Simulation summary

| Compound | Symmetry | System | Method | Remark | Result |
|---|---|---|---|---|---|
| Ru2CaO6 | P-31m | - | r²SCAN | - | ΔH_f -1.66 eV atom⁻¹ |
| Pd3NaO4 | Pm-3n | - | r²SCAN | - | volumetric mass density 7.41 g/cm^3; energy relative to competing phases -55 meV/atom; cohesion energy 3.98 eV atom⁻¹; density of states at the Fermi level 0.31 per eV per atom |
| BaSe2 | C2/c | - | HSE | - | computed E_g 1.64 eV |
| Co2YB2 | I4/mmm | - | derived from r2SCAN, and from the RPA on the lowest face (on RPBE's orbitals, with r2SCAN's relaxation) | - | Rice–Thomson ratio μb/γ (b = atomic spacing, γ = RPA surface energy) 11.8 |
| Al2ZnGeN4 | I-42m | - | HSE06+D3 | - | net magnetization 0.00 Bohr magnetons per atom |
| BeZnTe2 | P-4m2 | - | r2SCAN+rVV10 | - | volumetric mass density 5.41 g/cm^3; energy relative to competing phases 18 meV/atom; cohesion energy 3.11 eV atom⁻¹ |
| perovskite InSmO3 | - | - | HSE | 4f moments left out | net magnetization 0.00 Bohr magnetons per atom |
| AuY | Cmcm | - | r²SCAN | - | bulk modulus 90 GPa |
| Na2Mg2C12O12·2H2O | P21/c | - | HSE | - | computed lowest direct bandgap 4.68 eV |
| Be2Ni | Fddd | - | r²SCAN | - | volumetric mass density 5.00 g/cm^3; energy relative to competing phases 19 meV/atom; cohesion energy 4.42 eV atom⁻¹; density of states at the Fermi level 0.24 per eV per atom |
| PaTlO3 | Pm-3m | - | r²SCAN | - | bulk modulus 147 GPa |
| BiCd2SbO6 | R3 | - | r²SCAN | - | G 52 GPa; modulus of elasticity in tension 140 GPa |
| Hf2KTe6 | Amm2 | - | r2SCAN+rVV10 | - | Wulff shape elongation 1.99; flatness of the equilibrium crystal shape 1.3; Wulff area fraction of the main facet family 55 %; weighted surface energy γ̄ (Wulff shape) 0.354 J/m²; E_form (5 nm NP) -0.775 eV atom⁻¹; sphericity of the Wulff shape 0.85 |
| SnLa3N2 | Pmmn | - | r²SCAN | - | volumetric mass density 6.13 g/cm^3; energy relative to competing phases 30 meV/atom; cohesion energy 5.40 eV atom⁻¹; density of states at the Fermi level 0.48 per eV per atom |
| NiZr2Sc | Cmcm | (010) surface | r²SCAN | - | DFT-r2SCAN H2O adsorption energy -0.93 eV; DFT-r2SCAN NH3 adsorption energy -1.08 eV; E_ads(H2O) − E_ads(NH3) (r2SCAN) 0.146 eV |
| TiTm2O5 | Pnma | point defect Cl_i | the study of a defect in HSE06 (with r2SCAN's lattice and size correction) | 4f levels left out | HSE06 donor charge transition level below the conduction band minimum 3.95 eV; E_A − E_VBM of the defect (HSE06) 1.31 eV; deepest defect level from the nearest band edge (HSE06) 1.31 eV |
| Mg2IrO4 | C2221 | neutral O vacancy, O-rich | r²SCAN | - | defect formation enthalpy ΔH_f 3.62 eV |
| Mn5Fe | P4/mmm | - | r²SCAN | - | G 54 GPa; modulus of elasticity in tension 133 GPa |
| BaY2ZnO5 | Pnma | - | HSE | - | computed lowest direct bandgap 4.71 eV |
| W2TmRbO8 | C2/c | - | the study of doping limits (r2SCAN, against HSE06's band edges) | - | Fermi-level limit for hole doping, measured upward from the top of the valence band 1.50 eV; E_CBM − E_pin for n-type doping 0.09 eV |
| Ag2Pd5Nb | I4/mmm | (001) surface | r²SCAN | - | energy of hydrogen adsorption with the regularized-restored SCAN (r²SCAN) functional -0.28 eV; energy of sulfur adsorption with the regularized-restored SCAN (r²SCAN) functional -2.091 eV; r2SCAN-calculated ΔΔE_ads(H − S) 1.81 eV |
| Mn23BaF48 | P1 | - | r2SCAN+U | - | ΔH_f -2.99 eV atom⁻¹ |
| Au2AgCa2 | Immm | - | r²SCAN | - | average volume per atom 23.4 Å3/atom |
| RuDy2Si2 | C2/m | (20-1) surface | r²SCAN | - | electron work function 2.86 eV |
| NbHfGe | Pnma | (112) surface | r²SCAN | - | electron work function 4.02 eV |
| YCuIn2 | Cmcm | - | r2SCAN+rVV10 | - | weighted surface energy γ̄ (Wulff shape) 1.142 J/m²; Wulff area fraction of the main facet family 23 %; flatness of the equilibrium crystal shape 1.09; Wulff shape elongation 1.1; sphericity of the Wulff shape 0.95; E_form (5 nm NP) -0.262 eV atom⁻¹ |
| wadsleyite (Mg2SiO4) | Imma | point defect C_i | r²SCAN | - | relaxation volume Ω_rel of an interstitial carbon atom 18.1 Å3; change in total magnetic moment of the cell on adding one C atom 2 μB |
| Zn4SeS3 | R3m | - | a calculation of effective masses (r2SCAN on HSE06's structure, without spin-orbit coupling) | - | energy separation between the highest and second-highest valence bands at the VBM k-point 0.00 eV |
| BaSnS3 | Pnma | - | r2SCAN+rVV10 | - | average volume per atom 24.4 Å3/atom |
| SiAsN3 | P21 | neutral Si vacancy, Si-rich | r2SCAN+rVV10 | - | defect formation enthalpy ΔH_f 6.96 eV |
| α-quartz SiO2 | - | point defect Sb_Si | r2SCAN, against HSE06's band edges | - | donor energy level below the bottom of the conduction band 4.32 eV; acceptor transition level relative to the valence band maximum 4.24 eV; depth of the defect's deepest level from the nearer band edge 3.54 eV |
| Sb3Te2 | R-3m | - | r2SCAN+rVV10 | - | ΔH_f -0.05 eV atom⁻¹ |